Computed values

- diamond cubic Si (Fd-3m), Te on Si's site next to a vacancy of Si, charge -1, spin 1/2, about Cs symmetry, nucleus: Si with 4 Si at 2.36 to 2.37 Å, 6.15 Å from the atom with the most spin, mean of 2 alike: r2SCAN on HSE06 geometries atomic spin population (Voronoi partitioning) 0.014 electrons
- 4H-SiC, point defect Oᵢ, 4H polytype, charge -1, spin 1/2, about Cs symmetry, nucleus: C with 4 Si at 1.88 to 1.90 Å, 3.6 Å from the atom with the most spin: r2SCAN on HSE06 geometries (remark: this charge is never the stable one; probably depends on the cell's size) atomic spin population (Voronoi partitioning) 0.007 electrons